First-principles data

Compound, Symmetry, Case, Functional, Remark, Result
NiGa, Pm-3m, "cleavage along the (111) plane, stepped fracture surface, lateral cell size 4.07 Å by 7.05 Å", r2SCAN, not checked against measurements, relaxed work of separation W_sep for the lowest-energy structure found with r2SCAN (both surfaces combined) 2.89 J/m^2
Rh, Fm-3m, "(111) cleavage with Sc replacing Rh atoms at the fracture plane, scandium sheet concentration 4.0/nm², equivalent to 1 in every 4 primitive planar cells, neutral supercell, split at an interlayer distance of 2.19 Å", RPBE on rescaled r²SCAN geometries, not checked against measurements; may be of another magnetic state, energy per unit cross-sectional area to cleave into two relaxed surfaces 3.55 J/m^2
ZrN, Fm-3m, "cleavage along the (110) plane, stepped fracture surface, lateral cell size 4.59 Å by 6.49 Å", r2SCAN, not checked against measurements; r2SCAN probably overstates the clean faces' magnetism, relaxed work of separation W_sep for the lowest-energy structure found with r2SCAN (both surfaces combined) 4.51 J/m^2
PtSi, Pnma, "cleavage along the (100) plane, MnP-type cell with c > a > b, cleaved at a 0.81 Å layer spacing, leaving Si atoms topmost on each face", PBEsol on rescaled r²SCAN geometries, "not checked against measurements; in r2SCAN the structure is unstable, or nearly so, even before it's strained", work of cleavage into two relaxed (1×1) surfaces 3.48 J/m^2; unrelaxed work of separation (both surfaces combined) 3.82 J/m^2
TaN, P-6m2, "cleavage along the (01-12) plane, WC-type structure, cut between atomic planes 0.42 Å apart, with N outermost on one side and Ta on the other, reconstructed in a cell of 2.94 × 11.69 Å", RPBE on rescaled r²SCAN geometries, not checked against measurements, relaxed work of separation W_sep for the lowest-energy structure found with r2SCAN (both surfaces combined) 5.29 J/m^2
VSi2, P6222, "cleavage along the (10-11) plane, C40-type, non-planar (corrugated) cut, the halves interpenetrating by 0.03 Å, both faces Si-terminated", r2SCAN, not checked against measurements; r2SCAN probably overstates the clean faces' magnetism, work of cleavage into two relaxed (1×1) surfaces 4.28 J/m^2
Mo2C, Pbcn, "cleavage along the (100) plane, ζ-Fe2N structure, a < c < b, split atomic plane distributed over both halves, C outermost on each face", r2SCAN, not checked against measurements, work of cleavage into two relaxed (1×1) surfaces 6.23 J/m^2
HfB2, P6/mmm, "cleavage along the (10-10) plane, isostructural with AlB2, split between atomic planes initially 0.91 Å apart, exposing Hf on one face and B on the opposite face", r2SCAN, not checked against measurements; r2SCAN probably overstates the clean faces' magnetism, work of cleavage into two relaxed (1×1) surfaces 8.50 J/m^2; unrelaxed work of separation (both surfaces combined) 9.60 J/m^2; theoretical cohesive strength for rigid-block separation 58.9 GPa; displacement jump at peak traction 0.56 Å; rigid decohesion energy per bond crossing the cleavage plane 0.93 eV
TiSi, Pnma, "cleavage along the (110) plane, FeB-type, b < c < a, cut at an interlayer spacing of 0.47 Å, symmetric Ti termination", PBEsol on rescaled r²SCAN geometries, not checked against measurements, work of cleavage into two relaxed (1×1) surfaces 4.22 J/m^2; unrelaxed work of separation (both surfaces combined) 4.64 J/m^2; maximum traction under rigid separation (estimated at the r2SCAN peak-traction opening) 31.8 GPa
Mo, Im-3m, "(100) cleavage with Fe replacing Mo atoms at the fracture plane, iron sheet concentration 2.52/nm², equivalent to 1 in every 4 primitive planar cells, neutral supercell, split at an interlayer distance of 1.58 Å", r²SCAN+rVV10 on r²SCAN geometries, not checked against measurements; not fully relaxed; r2SCAN probably overstates the clean faces' magnetism, energy per unit cross-sectional area to cleave into two relaxed surfaces 7.09 J/m^2
ZrS2, P-3m1, "cleavage along the (10-10) plane, 1T, cut between planes spaced 1.06 Å apart, S on both fracture faces", rev-vdW-DF2 on rescaled r²SCAN+rVV10 geometries, not checked against measurements, "work of cleavage into two relaxed (1×1) surfaces 1.537 J/m^2; unrelaxed work of separation (both surfaces combined) 1.992 J/m^2; maximum cohesive stress σ_max for rigid separation, estimated at the r2SCAN+rVV10 peak position 13.8 GPa"
Ru, P63/mmc, "(0001) cleavage with In replacing Ru atoms at the fracture plane, indium sheet concentration 3.95/nm², equivalent to 1 in every 4 primitive planar cells, neutral supercell, split at an interlayer distance of 2.13 Å", r2SCAN, not checked against measurements; r2SCAN probably overstates the clean faces' magnetism, energy per unit cross-sectional area to cleave into two relaxed surfaces 4.24 J/m^2
CaF2, Fm-3m, "cleavage on the (100) plane, fluorite-type structure, a cut that shares one atomic plane's atoms between the two sides, with F outermost on both sides", r²SCAN+rVV10 on r²SCAN geometries, not checked against measurements; may depend on the slab's thickness, work of cleavage into two relaxed (1×1) surfaces 2.35 J/m^2
CaO, Fm-3m, "cleavage along the (100) plane, both surfaces Ca–O terminated, initial interplanar distance 2.40 Å at the cleavage plane", r2SCAN, not checked against measurements, work of cleavage into two relaxed (1×1) surfaces 1.578 J/m^2; unrelaxed work of separation (both surfaces combined) 1.60 J/m^2; theoretical cohesive strength for rigid-block separation 12.5 GPa; displacement jump at peak traction 0.45 Å; rigid decohesion energy per bond crossing the cleavage plane 0.57 eV
Ir, Fm-3m, "(111) cleavage with Ru replacing Ir atoms at the fracture plane, ruthenium sheet concentration 3.91/nm², equivalent to 1 in every 4 primitive planar cells, neutral supercell, split at an interlayer distance of 2.22 Å", r²SCAN+rVV10 on r²SCAN geometries, not checked against measurements; may be of another magnetic state, energy per unit cross-sectional area to cleave into two relaxed surfaces 6.04 J/m^2
Cu, Fm-3m, "cleavage through a sheet of Bi on Cu sites in the (111) plane, 18.09 Bi per nm² or 1 per primitive cell of the plane, neutral cell, cut between atomic planes 2.06 Å apart", PBEsol on rescaled r²SCAN geometries, not checked against measurements; the guests by themselves already part the crystal, energy per unit cross-sectional area to cleave into two relaxed surfaces 1.19 J/m^2